When Hf1 O6 Pb2 Ti1 (P4/mmm, #123) (at 10 GPa) is calculated with DFT (r2SCAN), the calculated smallest direct gap is 1.968 eV.